First-principles data

RPBE on r2SCAN geometries gives the recoil ejection of I from the surface of Si(100)-(2×1), with one H on each dimer atom, then modified (H replaced by I: 6.8 per nm²) (kick along the outward normal to the I atom, which has 1 I-Si bond to the surface and is outermost, 1.18 nm² cell at 0 K) (remark: the same calculation in r2SCAN missed its lab check on differences between elements' cohesive energies) a frozen-atom removal energy (to take neutral I far away with every atom frozen) of 2.28 eV. r2SCAN+rVV10 on r2SCAN geometries gives the recoil ejection of O from the surface of pristine (1̄11) facet of m-HfO₂ (momentum imparted along the outward normal to O lying 1.94 Å below the uppermost atom and held to the surface by 4 O-Hf bonds, 1.31 nm² surface cell at 0 K) (remark: not checked against measurements) a frozen-atom removal energy (to take neutral O far away with every atom frozen) of 9.70 eV. PBEsol on r2SCAN geometries gives the recoil ejection of O from the surface of initially clean Cu(111) with 9.1 O atoms added per nm² (momentum imparted along the outward normal to O lying 1.45 Å below the uppermost atom and held to the surface by 4 O-Cu bonds, 0.66 nm² surface cell at 0 K) (remark: the same calculation in r2SCAN missed its lab check on differences between elements' cohesive energies) a frozen-atom removal energy (to take neutral O far away with every atom frozen) of 6.43 eV. r2SCAN+rVV10 on r2SCAN geometries predicts that the recoil ejection of Mo from the surface of initially clean Mo(110) with 14.3 H atoms added per nm² (θ = 0° kick along the outward normal to Mo, anchored by 10 Mo-Mo and 3 Mo-H bonds, 1.08 Å below the highest atom, 0.84 nm² cell, 0 K) (remark: the same calculation in r2SCAN missed its lab check on differences between elements' cohesive energies) has a frozen-atom removal energy (to take neutral Mo far away with every atom frozen) of 8.27 eV. RPBE on r2SCAN geometries gives the recoil ejection of Al from the surface of rearranged form of amorphous Al2O3 with F (kick along the outward normal to the Al atom, which has 3 Al-O and 1 Al-F bonds to the surface and lies 2.74 Å below the highest atom, 1.11 nm² cell at 0 K) (remark: not checked against measurements; a learned potential made the glass) a frozen-atom removal energy (to take neutral Al far away with every atom frozen) of 15.42 eV. RPBE on r2SCAN geometries gives the recoil ejection of AlBr from the surface of initially bare Al(110), then modified (added Br: 2.2 per nm²) (kick along the outward normal to the group AlBr as a whole, which has 7 Al-Al bonds to the surface and whose Al lies 2.31 Å below the highest atom, 0.90 nm² cell at 0 K) (remark: the same calculation in r2SCAN missed its lab check on differences between elements' cohesive energies) a frozen-atom removal energy (to take neutral AlBr far away with every atom frozen) of 1.80 eV. HSE06 on r2SCAN geometries gives the recoil ejection of O from the surface of fluorinated rutile GeO2(110), with 5.6 terminal F and 5.6 bridging F per nm² (momentum imparted along the outward normal to O lying 1.85 Å below the uppermost atom and held to the surface by 3 O-Ge bonds, 1.07 nm² surface cell at 0 K) (remark: not checked against measurements) a frozen-atom removal energy (to take neutral O far away with every atom frozen) of 7.64 eV. PBEsol on r2SCAN geometries predicts that the recoil ejection of H2O from the surface of amorphous SiO₂ bearing OH, reconstructed and then loaded with 1.4 HCl per square nanometre (centre-of-mass kick of H₂O away from the surface along its normal, not covalently bonded, O lying 2.30 Å below the highest atom, 1.45 nm² cell, 0 K) (remark: not checked against measurements; a learned potential made the glass) has a frozen-atom removal energy (to take neutral H2O far away with every atom frozen) of 1.01 eV. RPBE on r2SCAN geometries gives the recoil ejection of O from the surface of rearranged form of fluorinated β-Ga2O3(010), with terminal F and bridging F (momentum imparted along the outward normal to O lying 1.75 Å below the uppermost atom and held to the surface by 3 O-Ga bonds, 1.37 nm² surface cell at 0 K) (remark: not checked against measurements) a frozen-atom removal energy (to take neutral O far away with every atom frozen) of 7.02 eV. RPBE on r2SCAN geometries predicts that the recoil ejection of Ti from the surface of TiN(100) with O on N sites, 11.2 per nm², starting from the bare surface (momentum imparted along the outward normal to Ti lying 0.88 Å below the uppermost atom and held to the surface by 5 Ti-O bonds, 0.71 nm² surface cell at 0 K) (remark: not checked against measurements; the free atom's calculated spin isn't the real one's) has a frozen-atom removal energy (to take neutral Ti far away with every atom frozen) of 5.48 eV. RPBE on r2SCAN geometries predicts that the recoil ejection of RuO from the surface of initially bare Ru(0001), then modified (added O: 11.9 per nm²) (kick along the outward normal to the group RuO as a whole with ligands that it shared with its neighbours, which has 9 Ru-Ru, 2 Ru-O and 2 O-Ru bonds to the surface and whose Ru lies 1.20 Å below the highest atom, 0.76 nm² cell at 0 K) (remark: the same calculation in r2SCAN missed its lab check on differences between elements' cohesive energies) has a frozen-atom removal energy (to take neutral RuO far away with every atom frozen) of 8.32 eV. RPBE on r2SCAN geometries gives the recoil ejection of N from the surface of bare cubic TaN(100) (kick 25° from the outward normal at a random open azimuth to the N atom, which has 5 N-Ta bonds to the surface and is outermost, 0.77 nm² cell at 0 K) (remark: not checked against measurements) a frozen-atom removal energy (to take neutral N far away with every atom frozen) of 7.07 eV. RPBE on r2SCAN geometries predicts that the recoil ejection of GeH from the surface of Ge(100)(2×1) with every dimer capped by SH on one atom and H on the other, the SH groups all on the same side of the row (outward momentum normal to the surface imparted to the entire GeH moiety, attached via 3 Ge–Ge bonds with its Ge lying 2.34 Å beneath the topmost atom, 1.28 nm² simulation cell, 0 K) (remark: the same calculation in r2SCAN missed its lab check on differences between elements' cohesive energies) has a frozen-atom removal energy (to take neutral GeH far away with every atom frozen) of 4.61 eV. DFT-r2SCAN predicts that the recoil ejection of N from the surface of β-Si₃N₄(0001) with Si–H and NH densities of 6.0 and 6.0 nm⁻² (momentum imparted along the outward normal to N lying 1.01 Å below the uppermost atom and held to the surface by 3 N-Si bonds, 1.50 nm² surface cell at 0 K) (remark: not checked against measurements) has a frozen-atom removal energy (to take neutral N far away with every atom frozen) of 11.14 eV. DFT-r2SCAN predicts that the recoil ejection of Mg from the surface of (100) surface of MgO, initially bare, where 2.8 O per nm² are each replaced by 2 F (momentum imparted along the outward normal to the topmost atom, Mg, held to the surface by 4 Mg-F bonds, 1.41 nm² surface cell at 0 K) (remark: not checked against measurements) has a frozen-atom removal energy (to take neutral Mg far away with every atom frozen) of 14.06 eV. PBEsol on r2SCAN geometries predicts that the recoil ejection of SiCl from the surface of Si0.5Ge0.5(100)-(2×1), with one H on each dimer atom, then modified (added HCl: 0.8 per nm²) (kick along the outward normal to the group SiCl as a whole, which has 1 Si-Si and 2 Si-Ge bonds to the surface and whose Si lies 1.93 Å below the highest atom, 1.22 nm² cell at 0 K) (remark: not checked against measurements) has a frozen-atom removal energy (to take neutral SiCl far away with every atom frozen) of 6.01 eV. RPBE on r2SCAN geometries gives the recoil ejection of F from the surface of monolayer MoS₂ with F substituting for S at 1.4 per nm² (momentum imparted along the outward normal to F lying 0.27 Å below the uppermost atom and held to the surface by 3 F-Mo bonds, 1.40 nm² surface cell at 0 K) (remark: not checked against measurements) a frozen-atom removal energy (to take neutral F far away with every atom frozen) of 4.05 eV. r2SCAN+rVV10 on r2SCAN geometries predicts that the recoil ejection of As from the surface of GaAs(100)-(2×2), ending in As-S pairs (kick along the outward normal to the As atom, which has 2 As-Ga and 1 As-S bonds to the surface and is outermost, 1.28 nm² cell at 0 K) (remark: not checked against measurements) has a frozen-atom removal energy (to take neutral As far away with every atom frozen) of 5.26 eV. RPBE on r2SCAN geometries predicts that the recoil ejection of O from the surface of bare amorphous InGaZnO4 (kick along the outward normal to the O atom, which has 1 O-Zn and 2 O-Ga bonds to the surface and lies 0.90 Å below the highest atom, 1.16 nm² cell at 0 K) (remark: not checked against measurements; a learned potential made the glass) has a frozen-atom removal energy (to take neutral O far away with every atom frozen) of 6.55 eV. PBEsol on r2SCAN geometries gives the recoil ejection of O from the surface of initially clean W(110) with 21.2 O atoms added per nm² (O knocked outward at 0° to the surface normal, no atom higher, 1 O-W bond to the substrate, 0.85 nm² supercell at 0 K) (remark: the same calculation in r2SCAN missed its lab check on differences between elements' cohesive energies) a frozen-atom removal energy (to take neutral O far away with every atom frozen) of 8.75 eV.